Computed values

| Crystal | Space group | System | Method | Remark | Result |
|---|---|---|---|---|---|
| PtCoO₂ | R3̄m, rhombohedral | (0001) biaxial strain, ε = +2.4% | r2SCAN | doubtful: the average over energy may be far from the value at the Fermi level itself, and can even change the other way | near-Fermi-level density of states (DOS, window half-width ≈ 0.2 eV) 0.097 states/eV per atom |
| WRu3Al2 | P4/mmm | - | PBEsol | - | near-Fermi-level density of states (DOS, window half-width ≈ 0.2 eV) 0.565 states/eV per atom; Voigt–Reuss–Hill shear modulus 115.1 GPa; Hill Young's modulus EH 298.8 GPa; elastic constant C11 357.9 GPa; elastic constant C12 171.0 GPa; elastic constant C13 199.1 GPa |
| CuTaGe | I4/mmm, tetragonal | - | r2SCAN+SOC | - | near-Fermi-level density of states (DOS, window half-width ≈ 0.2 eV) 0.225 states/eV per atom |
| Na₂PtP₂ | Cmcm, orthorhombic | - | SCAN | - | near-Fermi-level density of states (DOS, window half-width ≈ 0.2 eV) 0.083 states/eV per atom |